DFT results

SnIn₂Rh₂ (P4/mbm) / vdW-DF-cx / calculated band gap: 0.0 eV
GaMgSc₂ (Fm3̄m) / DFT (PBEsol) / density of states within about 0.4 eV of the Fermi level: 0.692 states/eV per atom
Bi₃Se₄ (R3̄m) / vdW-DF3-opt1 / density of states within about 0.4 eV of the Fermi level: 0.385 states/eV per atom
NiFe₂Hf₃ (P4/mmm), neutral Ni-site vacancy (VNi), relative to the pure elements, supercell of 24 atoms / DFT-LDA (remark: doubtful: it includes the strain energy of another functional's geometry) / formation energy: 1.7 eV